Calculated properties

compound, system, theory, remark, result
α-cristobalite SiO2(101) with 4.9 Q³ silanols/nm², "C atom (in C9H24N3Zr; bonded to 3 H and N; 3.9 Å above the adsorbate-free surface's top heavy atom; one of 2 alike) of the adsorbed product of the step O-H* + Zr(NEtMe)4 → O-Zr(NEtMe)3* + HNEtMe, coverage 0.61 per nm²", HSE06 ΔSCF on r2SCAN+rVV10 geometries, "its lab check passed, but had no case like this; the product may have lower forms", C 1s core-electron binding energy (CEBE) from the adsorbate-free substrate's vacuum level on a scale anchored to one measured line 290.67 eV
pristine Ru(0001) compared to a-SiO2 with a surface OH density of 4.1 per nm², "initial uptake of (1,3-cyclohexadiene)(p-cymene)ruthenium after the inhibitor acetic acid (100 Pa; a layer with a one-molecule gap in each cell wherever it stays), precursor at 10 Pa", transition-state theory on rev-vdW-DF2//r2SCAN+rVV10 (no better than guessing on published processes), "this method missed its lab check on sticking probabilities; first steps on ideal surfaces, not a film's selectivity; one patch of a glass that a learned potential made; the limits are for a further step that takes 1 s or no time; the slab has a lower form; this approach missed its lab check on selectivity; uptake on Ru(0001) is rough; uptake on SiO2 is rough", lower limit of the common logarithm of the Ru(0001)-to-SiO2 uptake-rate ratio at 150 °C -13.1; upper limit of log10 of the uptake rate on Ru(0001) over that on SiO2 at 150 °C -0.1
the gas-phase reaction MoOCl4 + cyclo[OSiH2OSiH2OSiH2OSiH2] → MoO(OSiH2OSiH2OSiH2OSiH2Cl)Cl3, second reactant: a molecular model of a siloxane ring of four Si; surface modeled: silica, transition-state theory with Eckart tunneling on PBE0-D3(BJ)//ωB97X-D3(BJ), not checked against measurements, log10 of the bimolecular rate constant in cm³/(molecule·s) at 100 °C (high-pressure limit) -24.9; log10 of the bimolecular rate constant in cm³/(molecule·s) at 200 °C (high-pressure limit) -23.0; log10 of the bimolecular rate constant in cm³/(molecule·s) at 300 °C (high-pressure limit) -21.7; log10 of the bimolecular rate constant in cm³/(molecule·s) at 400 °C (high-pressure limit) -20.8
non-crystalline In–Ga–Zn oxide with [In]:[Ga]:[Zn] = 1:3:2, "In atom (bonded to 4 O; to 5 O without the defect; 3.60 Å from the defect) at an O vacancy holding two H (charge +2; as one H on metal and a hydroxyl; the missing O was bonded to 2 Ga and 1 Zn; nearest metals Ga at 1.7 Å, Zn at 1.9 Å, Ga at 2.5 Å, Ga at 3.1 Å and In at 3.5 Å)", LAK on r2SCAN geometries, "such values missed their lab check, which had only other elements; a learned potential made the glass", ¹¹⁵In quadrupolar coupling constant C_Q 316 MHz
gas-phase dissociation GaMe2(NEtMe)⁺ → GaMe2 + NEtMe⁺ (rearranged), -, ωB97M-V//ωB97X-D3(BJ), not checked against measurements, reaction energy for dissociation at 0 K 1.23 eV
second Si–N cleavage intermediate of Si(NH2)2F-NHSiH3 (SiN_x cluster model) in water with HF2⁻ as the attacking species, "6 further explicit waters, etchant at 1 mol/L, associative path; at this point: adduct", B3LYP-D4/C-PCM, -, interatomic distance r(Si-N) for the bond to the departing group 1.765 Å
"dissociative (e,2e) reaction of gas-phase MoCl(NH2) leading to neutral Mo(NH2) and the Cl⁺ ion", -, ωB97M-V//ωB97X-D3(BJ), not checked against measurements; a structure keeps a stray imaginary mode, thermochemical onset at 0 K 17.44 eV
bare Mo(110), "HfCl4 adsorbed on a full inhibitor layer of aniline (bound by aniline → C6H6N* + ½ H2; 2.6 per nm²), 1.54 nm² cell, gas at 10 Pa", transition-state theory on r2SCAN+rVV10, not checked against measurements; with estimated vibrations, "log10 of the equilibrium fractional coverage by the intact molecule at 250 °C, ignoring reactions -7.2"